- TiAg (P4/mmm): PET-OMat-S (machine-learned potential) configurational energy (R-3m ordering taken as zero) -48.80 meV atom⁻¹
- CaHfN2 (Imma), P-1 order: DFT (LDA) (remark: doubtful: it includes the strain energy of another functional's geometry) configurational energy (R-3m ordering taken as zero) 149.2 meV atom⁻¹
- CuInSe2 (C2/m): hybrid DFT (HSE06) (remark: doubtful: it includes the strain energy of another functional's geometry) configurational energy (R-3m ordering taken as zero) 5.930 meV atom⁻¹
- La2SbSe (P4/mmm): AM05 (remark: doubtful: it includes the strain energy of another functional's geometry) configurational energy (R-3m ordering taken as zero) 10.73 meV atom⁻¹
- LaLuP2 (Imma): WC (remark: doubtful: it includes the strain energy of another functional's geometry) configurational energy (R-3m ordering taken as zero) 38.27 meV atom⁻¹
- Pb4STe3 (R-3m), R3m order with 12% unlike pairs: DFT (r2SCAN) configurational energy (R-3m ordering taken as zero) 0.725 meV atom⁻¹
- Pb2SnCdTe4 (R3m), R3m order with 30% unlike pairs: DFT (PBEsol) configurational energy (R-3m ordering taken as zero) 2.163 meV atom⁻¹